Calculated properties

crystal & space group & functional & remark & ΔE$_{mix}$ vs. R-3 Rb$_2$ScAgF$_6$ and R-3 Cs$_2$ScAgF$_6$ [meV atom⁻¹] \\
\hline
rhombohedral CsRbScAgF$_6$ & R3 & PBEsol & doubtful: the cell and its end members may not have kept one structure & 2.282 \\